Task: estimate the HSE06//r2SCAN+rVV10 result for the reaction Cl(g) → Cl(surface) on Cl adsorbed on clean Si(100)-p(2×2) with tilted dimers, 10.2 atoms/nm² (1.18 nm² slab cell) (remark: r2SCAN+rVV10 missed its lab check on metals; a rebuilt layer, which a real surface needn't reach).
Answer: integral reaction energy at this coverage, averaged from zero coverage -3.47 eV